DFT results

| crystal | space group | case | method | remark | result |
|---|---|---|---|---|---|
| MgAg2GeSe4 | I-4 | - | B1WC | - | computed band gap 1.52 eV |
| nickel stannate | R-3 | -2.25% [11-20] uniaxial strain | hybrid DFT (HSE06) | - | largest spin moment on one atom 1.752 μB; energy relative to the unstrained cell 4.094 meV/atom; uniaxial stress, positive in tension -5.162 GPa |
| YZnSn2 | P4/nmm | -0.5% biaxial strain in the (001) plane | hybrid DFT (HSE06) | without LO-TO splitting | highest zone-center phonon 185 cm-1 |
| CrFe2Ir9 | P-3m1 | - | MACE-MPA-0 (machine-learned potential) | - | formation energy -0.10 eV/atom |